Relaxed structures from a DFT study of Nb on Si's site at the Si core of the 30° Shockley partial in SiC (F-43m)

They can include metastable forms and reference structures, such as a clean host or a free molecule. Learned potentials proposed many of the starting structures, and made any amorphous part.

The defect in the dipole's cell (C288NbSi287, net moment 1 μB), relaxed in r2SCAN:
576
Lattice="16.4965 -15.1155 0.7512 15.6266 15.1155 -0.6638 0 0 12.3218" pbc="T T T"
C 9.607 7.23 -0.274
Si 20.339 5.347 -0.166
C 20.32 7.225 -0.172
Si 11.402 7.857 -0.188
Si 22.09 7.859 -0.227
C 11.418 9.758 -0.168
C 16.851 2.196 -0.055
Si 13.271 2.824 -0.092
Si 18.615 2.83 -0.079
C 13.222 4.71 -0.143
C 18.571 4.713 -0.124
Si 15.003 5.337 -0.122
C 14.986 7.223 -0.134
Si 16.766 7.85 -0.129
C 16.771 9.736 -0.106
Si 13.221 10.368 -0.114
Si 18.548 10.362 -0.124
C 18.57 12.247 -0.074
C 13.271 12.254 -0.051
Si 11.667 0.3 0.041
Si 15.073 12.902 -0.028
C 9.974 -0.363 0.115
Si 9.987 -2.253 0.229
Si 20.629 -2.191 0.178
C 22.508 -5.346 0.316
C 24.286 -2.797 0.323
Si 8.251 -4.816 0.367
Si 24.297 -4.7 0.382
C 8.272 -2.995 0.36
C 6.462 -5.392 0.453
Si 4.707 -2.234 0.546
Si 26.097 -2.208 0.576
C 26.163 -0.363 0.715
C 4.739 -0.338 0.657
Si 3.053 0.319 0.74
C 31.716 -0.319 0.819
Si 29.966 0.326 0.869
C 3.24 2.21 0.912
Si 5.06 2.82 0.973
C 5.099 4.713 1.057
Si 26.527 2.885 1.164
C 26.543 4.767 1.17
Si 6.904 5.318 1.189
Si 8.708 7.873 1.24
C 7.37 -0.503 1.259
C 8.786 2.145 1.317
C 24.747 2.349 1.263
C 10.525 4.702 1.328
Si 22.993 5.387 1.289
C 22.982 7.255 1.297
Si 10.565 2.809 1.384
Si 21.267 2.847 1.402
C 15.902 4.71 1.426
C 21.233 4.729 1.366
Si 12.313 5.334 1.38
Si 17.676 5.339 1.416
C 12.303 7.226 1.363
C 17.657 7.222 1.406
Si 19.432 7.85 1.379
Si 14.092 7.851 1.403
C 14.105 9.741 1.429
C 19.43 9.73 1.398
Si 15.892 10.371 1.444
C 23.097 -0.303 1.519
Si 19.592 0.319 1.549
Si 24.749 0.525 1.534
C 14.179 2.194 1.472
C 19.512 2.204 1.465
Si 15.95 2.825 1.473
C 15.933 12.262 1.504
Si 17.721 12.895 1.493
C 12.523 -0.326 1.619
C 17.839 -0.319 1.582
Si 9.001 0.268 1.57
Si 14.277 0.309 1.582
C 14.408 -12.895 1.695
Si 16.189 -12.269 1.671
C 16.234 -10.379 1.731
Si 18.018 -9.755 1.742
Si 16.217 -4.72 1.738
C 16.169 -2.835 1.688
Si 12.607 -2.211 1.706
Si 17.938 -2.204 1.683
Si 12.69 -9.738 1.783
C 12.689 -7.856 1.798
C 18.03 -7.864 1.765
Si 14.463 -7.231 1.766
Si 19.817 -7.24 1.8
C 14.444 -5.347 1.753
C 19.806 -5.348 1.781
Si 10.886 -4.735 1.817
Si 21.592 -4.716 1.828
C 10.853 -2.853 1.781
C 21.552 -2.824 1.764
Si 7.359 -2.304 1.84
Si 23.33 -2.166 1.785
C 23.415 -7.886 1.918
Si 9.135 -7.248 1.898
C 9.123 -5.38 1.91
C 25.216 -5.326 1.963
Si 5.575 -4.764 2.008
C 5.59 -2.893 2.036
Si 27.018 -4.705 2.11
Si 5.8 0.273 2.113
C 27.045 -2.767 2.181
Si 28.914 -2.213 2.25
C 2.196 -0.326 2.274
Si 0.449 0.316 2.32
C 29.162 -0.352 2.374
Nb 27.15 0.168 2.537
C 5.99 2.153 2.504
C 27.388 2.294 2.694
Si 25.662 5.384 2.736
Si 7.817 2.744 2.78
Si 23.883 2.949 2.829
C 7.813 4.663 2.766
C 23.876 4.798 2.819
Si 9.606 5.32 2.84
C 9.607 7.228 2.807
C 22.154 2.227 2.944
C 13.219 4.706 2.937
Si 20.341 5.349 2.914
C 14.987 7.223 2.946
C 20.322 7.23 2.908
Si 11.401 7.857 2.886
Si 22.093 7.867 2.853
C 11.416 9.759 2.906
Si 22.196 0.337 3.042
C 11.482 2.183 2.966
C 16.854 2.197 3.025
Si 13.265 2.819 2.991
Si 18.616 2.831 3
C 18.573 4.715 2.956
Si 15.002 5.335 2.958
Si 16.768 7.851 2.951
C 16.777 9.74 2.973
Si 13.217 10.37 2.972
Si 18.558 10.367 2.955
C 13.26 12.259 3.044
C 18.601 12.258 3.004
C 15.189 -0.321 3.127
C 20.469 -0.313 3.116
Si 11.584 0.301 3.133
Si 16.941 0.311 3.109
Si 15.06 12.9 3.06
C 17.064 -12.903 3.2
Si 18.859 -12.275 3.211
C 13.509 -2.841 3.245
C 18.848 -2.834 3.249
Si 15.269 -2.207 3.216
C 9.79 -0.344 3.216
Si 13.535 -12.258 3.27
C 13.575 -10.366 3.307
C 18.906 -10.384 3.283
Si 20.701 -9.765 3.338
Si 15.35 -9.745 3.281
C 15.356 -7.857 3.303
Si 17.135 -7.234 3.302
C 11.784 -5.358 3.342
C 17.118 -5.346 3.288
Si 13.55 -4.724 3.294
Si 18.897 -4.721 3.304
Si 9.943 -2.22 3.314
Si 20.62 -2.196 3.263
C 10.03 -7.866 3.412
C 20.719 -7.867 3.354
Si 11.801 -7.236 3.351
Si 22.513 -7.243 3.431
C 22.514 -5.336 3.398
C 24.309 -2.767 3.415
C 6.454 -5.374 3.534
Si 8.216 -4.736 3.453
Si 24.307 -4.69 3.468
C 8.179 -2.818 3.452
Si 4.769 -2.243 3.622
C 4.951 -0.35 3.713
Si 26.13 -2.22 3.778
Si 3.151 0.303 3.804
C 31.669 -0.321 3.932
Si 29.92 0.324 3.979
Si 24.742 0.522 4.021
C 3.264 2.198 3.986
Si 5.075 2.809 4.046
C 5.105 4.708 4.13
Si 26.535 2.914 4.245
C 26.27 -0.391 4.307
C 26.543 4.781 4.267
Si 6.906 5.316 4.266
Si 8.706 7.869 4.321
C 8.751 2.126 4.416
C 24.767 2.34 4.35
C 10.517 4.692 4.41
C 21.231 4.73 4.448
Si 22.991 5.391 4.377
C 12.301 7.223 4.44
C 22.981 7.256 4.377
C 14.182 2.194 4.55
C 19.508 2.205 4.548
Si 10.552 2.795 4.471
Si 21.262 2.848 4.489
C 15.903 4.709 4.506
Si 12.31 5.329 4.46
Si 17.677 5.338 4.496
C 17.656 7.221 4.487
Si 14.092 7.848 4.483
Si 19.431 7.848 4.46
C 14.106 9.738 4.507
C 19.427 9.727 4.482
Si 15.893 10.368 4.523
C 23.153 -0.272 4.583
Si 14.282 0.308 4.644
Si 19.581 0.319 4.642
Si 15.951 2.824 4.552
C 15.937 12.258 4.579
Si 17.725 12.895 4.565
C 12.531 -0.328 4.667
C 17.831 -0.319 4.669
C 14.406 -12.901 4.782
Si 16.187 -12.269 4.754
C 16.231 -10.379 4.813
Si 18.017 -9.751 4.823
C 18.031 -7.861 4.846
Si 14.464 -7.23 4.848
C 14.443 -5.346 4.836
Si 16.216 -4.72 4.821
C 10.854 -2.858 4.835
C 16.167 -2.835 4.771
C 21.563 -2.811 4.845
Si 12.607 -2.213 4.773
Si 17.935 -2.204 4.767
Si 8.929 0.261 4.822
Si 12.692 -9.733 4.864
C 12.69 -7.853 4.882
Si 19.819 -7.236 4.881
C 19.811 -5.343 4.861
Si 10.887 -4.738 4.883
Si 21.598 -4.707 4.91
Si 23.347 -2.141 4.875
C 23.415 -7.888 4.997
Si 9.134 -7.25 4.96
C 9.124 -5.383 4.955
C 25.217 -5.335 5.044
Si 5.572 -4.769 5.1
C 5.577 -2.902 5.149
Si 7.336 -2.297 5.101
Si 27.026 -4.739 5.201
C 27.066 -2.855 5.291
Si 28.876 -2.213 5.345
C 2.21 -0.324 5.319
Si 0.46 0.316 5.381
Si 5.723 0.29 5.366
C 29.001 -0.314 5.509
C 5.958 2.177 5.602
C 7.342 -0.491 5.681
Si 27.249 0.343 5.685
C 27.374 2.235 5.757
C 7.807 4.671 5.848
Si 25.652 5.395 5.822
Si 7.798 2.758 5.871
Si 23.888 2.91 5.905
C 23.877 4.781 5.897
Si 9.604 5.32 5.922
C 9.607 7.226 5.887
Si 22.091 7.859 5.934
C 11.499 2.184 6.044
C 22.154 2.227 6.022
C 13.222 4.709 6.017
C 18.571 4.713 6.038
Si 15.003 5.336 6.038
Si 20.339 5.346 5.997
C 14.986 7.222 6.027
C 20.32 7.225 5.989
Si 11.405 7.847 5.971
Si 16.766 7.849 6.031
C 11.426 9.738 5.992
Si 13.221 10.368 6.05
Si 18.549 10.361 6.036
Si 22.244 0.346 6.108
C 16.851 2.196 6.107
Si 13.272 2.824 6.069
Si 18.615 2.83 6.083
C 16.771 9.735 6.054
C 18.57 12.246 6.087
C 13.27 12.26 6.117
Si 15.07 12.897 6.137
C 15.172 -0.32 6.211
C 20.494 -0.305 6.185
Si 11.667 0.299 6.201
Si 16.932 0.31 6.193
C 17.069 -12.904 6.276
Si 13.529 -12.265 6.342
Si 18.864 -12.276 6.287
C 13.498 -2.836 6.327
C 18.851 -2.831 6.328
Si 15.262 -2.205 6.297
Si 20.625 -2.189 6.341
C 9.975 -0.364 6.275
C 13.567 -10.376 6.388
C 18.908 -10.384 6.358
Si 20.704 -9.768 6.415
Si 15.346 -9.75 6.363
C 15.354 -7.861 6.383
C 20.721 -7.869 6.433
Si 11.796 -7.23 6.433
Si 17.134 -7.235 6.382
C 11.774 -5.35 6.424
C 17.119 -5.347 6.368
Si 13.544 -4.72 6.375
Si 18.899 -4.719 6.384
Si 9.987 -2.253 6.39
C 10.02 -7.848 6.496
Si 22.515 -7.242 6.51
C 22.518 -5.333 6.478
Si 8.252 -4.816 6.528
Si 24.313 -4.681 6.547
C 8.273 -2.996 6.521
C 24.32 -2.756 6.491
C 6.462 -5.393 6.614
Si 4.707 -2.235 6.707
Si 26.152 -2.17 6.817
C 4.739 -0.338 6.818
Si 3.054 0.318 6.902
C 31.69 -0.322 6.998
Si 29.938 0.318 7.051
C 3.241 2.21 7.073
Si 5.06 2.82 7.134
C 26.313 -0.286 7.172
C 5.099 4.713 7.218
Si 26.522 2.901 7.315
C 26.542 4.771 7.339
Si 6.904 5.318 7.35
C 7.37 -0.503 7.418
C 24.751 2.349 7.425
Si 8.707 7.87 7.4
C 8.786 2.144 7.477
Si 10.565 2.808 7.544
C 10.525 4.699 7.488
C 21.233 4.728 7.529
Si 12.314 5.331 7.541
Si 22.992 5.388 7.454
C 12.305 7.219 7.524
C 22.981 7.256 7.459
Si 19.431 7.849 7.54
C 23.088 -0.31 7.65
C 14.179 2.195 7.634
C 19.513 2.204 7.629
Si 15.95 2.824 7.635
Si 21.268 2.846 7.569
C 15.902 4.709 7.587
Si 17.676 5.338 7.578
C 17.657 7.222 7.567
Si 14.092 7.849 7.564
C 14.107 9.739 7.589
C 19.43 9.729 7.559
Si 15.893 10.368 7.605
C 17.841 -0.319 7.746
Si 9.002 0.268 7.731
Si 14.278 0.309 7.744
Si 19.596 0.32 7.715
C 15.935 12.258 7.665
Si 17.723 12.894 7.654
Si 16.189 -12.272 7.832
C 16.169 -2.834 7.849
Si 17.937 -2.204 7.845
C 12.523 -0.325 7.78
Si 24.728 0.53 7.77
C 14.406 -12.902 7.856
C 16.232 -10.381 7.892
Si 18.018 -9.755 7.903
Si 12.689 -9.736 7.944
C 18.03 -7.864 7.926
Si 14.463 -7.231 7.927
C 14.443 -5.347 7.914
C 19.808 -5.347 7.941
Si 16.217 -4.72 7.899
C 10.853 -2.853 7.942
C 21.553 -2.823 7.923
Si 12.607 -2.21 7.867
Si 23.331 -2.159 7.944
C 12.689 -7.855 7.96
Si 19.818 -7.239 7.961
Si 10.886 -4.734 7.978
Si 21.595 -4.713 7.989
Si 7.359 -2.304 8.001
C 23.415 -7.887 8.079
Si 9.133 -7.245 8.062
C 9.122 -5.378 8.072
C 25.219 -5.333 8.122
Si 5.575 -4.764 8.169
C 5.59 -2.893 8.196
Si 27.027 -4.733 8.268
C 27.07 -2.843 8.34
Si 5.802 0.273 8.273
Si 28.887 -2.218 8.417
C 2.195 -0.327 8.434
Si 0.448 0.315 8.482
C 29.043 -0.323 8.567
Si 27.312 0.327 8.669
C 5.991 2.153 8.664
C 27.383 2.228 8.819
Si 7.817 2.743 8.94
C 7.813 4.662 8.926
Si 25.659 5.387 8.9
Si 23.891 2.946 8.995
C 23.875 4.799 8.982
Si 9.606 5.318 9.001
C 9.607 7.225 8.967
Si 11.404 7.849 9.049
Si 22.093 7.868 9.015
C 11.482 2.183 9.127
C 22.163 2.223 9.107
C 13.218 4.706 9.1
C 18.572 4.715 9.118
Si 15.001 5.334 9.12
Si 20.341 5.349 9.077
C 14.987 7.222 9.107
C 20.322 7.23 9.07
Si 16.768 7.85 9.112
C 11.422 9.74 9.067
C 16.778 9.739 9.134
Si 13.216 10.368 9.131
Si 18.559 10.366 9.116
Si 22.226 0.33 9.207
C 16.854 2.197 9.186
Si 13.265 2.818 9.152
Si 18.617 2.831 9.163
C 13.261 12.26 9.201
C 18.603 12.257 9.164
Si 15.061 12.896 9.22
C 15.19 -0.321 9.289
C 20.486 -0.311 9.281
Si 11.583 0.302 9.294
Si 16.943 0.311 9.272
C 17.063 -12.904 9.361
Si 13.533 -12.264 9.417
Si 18.859 -12.275 9.372
C 18.906 -10.384 9.444
Si 15.347 -9.749 9.442
C 17.117 -5.347 9.448
C 13.509 -2.84 9.406
C 18.85 -2.833 9.409
Si 15.269 -2.206 9.377
Si 20.624 -2.196 9.424
C 9.79 -0.343 9.377
C 13.568 -10.374 9.467
Si 20.702 -9.764 9.499
C 15.353 -7.86 9.463
C 20.72 -7.866 9.515
Si 11.8 -7.235 9.513
Si 17.134 -7.235 9.462
C 11.784 -5.357 9.503
Si 13.55 -4.723 9.455
Si 18.898 -4.721 9.464
Si 9.943 -2.22 9.475
C 10.03 -7.864 9.575
Si 22.515 -7.241 9.591
C 22.519 -5.332 9.557
Si 8.216 -4.735 9.615
Si 24.315 -4.681 9.624
C 8.178 -2.817 9.613
C 24.328 -2.752 9.565
C 6.454 -5.374 9.695
Si 4.77 -2.244 9.782
Si 26.182 -2.189 9.872
C 4.954 -0.35 9.872
Si 3.156 0.303 9.961
C 31.666 -0.324 10.083
Si 29.918 0.316 10.138
Si 24.78 0.521 10.132
C 3.265 2.198 10.146
C 26.432 -0.324 10.168
Si 5.075 2.809 10.207
C 5.104 4.707 10.291
Si 26.54 2.902 10.396
C 26.55 4.771 10.418
Si 6.905 5.316 10.426
C 24.783 2.339 10.512
Si 22.991 5.392 10.538
C 22.98 7.258 10.538
Si 8.705 7.868 10.478
C 8.751 2.126 10.577
Si 10.551 2.795 10.632
Si 21.267 2.846 10.649
C 10.517 4.692 10.572
C 21.232 4.729 10.609
Si 12.309 5.329 10.623
C 12.301 7.223 10.606
C 17.656 7.222 10.648
Si 14.092 7.848 10.644
Si 19.43 7.848 10.621
C 19.427 9.728 10.643
C 14.181 2.194 10.711
C 19.511 2.204 10.709
Si 15.951 2.825 10.713
C 15.903 4.71 10.667
Si 17.676 5.338 10.658
C 14.106 9.737 10.667
Si 15.894 10.368 10.683
C 15.939 12.257 10.738
Si 17.727 12.895 10.724
C 12.531 -0.328 10.828
C 17.837 -0.319 10.83
C 23.198 -0.28 10.765
Si 14.281 0.308 10.805
Si 19.59 0.319 10.804
C 14.399 -12.903 10.937
Si 16.183 -12.27 10.913
C 16.169 -2.834 10.932
Si 12.607 -2.213 10.934
Si 17.937 -2.204 10.927
C 16.229 -10.38 10.973
Si 18.015 -9.752 10.984
Si 12.693 -9.734 11.025
C 12.69 -7.854 11.042
C 18.03 -7.862 11.006
Si 14.464 -7.231 11.009
Si 19.818 -7.238 11.041
C 14.444 -5.347 10.997
C 19.81 -5.344 11.021
Si 10.887 -4.738 11.045
Si 16.217 -4.72 10.981
C 10.854 -2.858 10.997
C 21.565 -2.814 11.001
Si 23.353 -2.151 11.028
Si 8.929 0.261 10.983
Si 9.134 -7.248 11.121
C 9.123 -5.382 11.116
Si 21.598 -4.71 11.068
C 23.414 -7.89 11.157
C 25.213 -5.338 11.202
Si 5.572 -4.769 11.262
Si 27.021 -4.739 11.345
C 5.577 -2.902 11.31
Si 7.336 -2.297 11.263
C 27.058 -2.858 11.416
Si 28.875 -2.214 11.502
C 2.217 -0.324 11.473
Si 0.47 0.317 11.53
Si 5.723 0.29 11.527
C 29.014 -0.319 11.664
Si 27.251 0.328 11.715
C 7.342 -0.49 11.843
C 5.958 2.178 11.763
C 27.38 2.222 11.906
Si 7.798 2.759 12.032
C 7.808 4.672 12.008
Si 25.656 5.389 11.977
Si 23.896 2.91 12.06
C 23.879 4.78 12.054
Si 9.604 5.322 12.083
C 11.499 2.185 12.206
C 22.16 2.225 12.182
C 20.506 -0.306 12.348
Si 22.262 0.344 12.274
C 17.069 -12.903 12.433
Si 18.863 -12.276 12.446
C 15.172 -0.32 12.371
Si 16.932 0.31 12.352
Si 13.53 -12.267 12.502
C 13.567 -10.377 12.548
C 18.908 -10.385 12.518
Si 15.346 -9.75 12.524
C 15.354 -7.861 12.544
Si 17.134 -7.235 12.543
C 17.119 -5.347 12.529
Si 13.545 -4.721 12.536
Si 18.899 -4.72 12.544
C 13.498 -2.836 12.487
C 18.854 -2.831 12.488
Si 15.262 -2.205 12.458
Si 20.703 -9.77 12.575
C 20.718 -7.873 12.594
Si 11.796 -7.231 12.593
C 11.775 -5.351 12.584
C 10.021 -7.851 12.653
Si 22.51 -7.249 12.67
